Computed values

K<sub>2</sub>Ag<sub>2</sub>GeS<sub>4</sub> (Fddd) was studied in r2SCAN, where its vibrational free energy at 50 K equals 29 meV per atom, its vibrational free energy at 100 K equals 23 meV per atom, its vibrational free energy at 200 K equals -1 meV per atom, its vibrational free energy at 298 K equals -36 meV per atom, its vibrational free energy at 600 K equals -186 meV per atom and its vibrational free energy at 1000 K equals -443 meV per atom.